DFT results

When the reaction Al(dmap)I2* → AlI2* + dmap* on Al/Ni-terminated NiAl(110) (dmap: 1-dimethylamino-2-propoxide) is calculated with rev-vdW-DF2 (remark: the barrier may be far too high, as the path may not begin at the reactant's lowest pose; DFT didn't follow the whole path), the Al-N distance in the transition state (breaking bond) is 3.23 Å, the magnitude of the transition state's imaginary frequency (rigid slab) is 75 cm-1, the net Bader charge on the adsorbate in the transition state is -0.56 e and the zero-point correction to the forward barrier is -0.04 eV.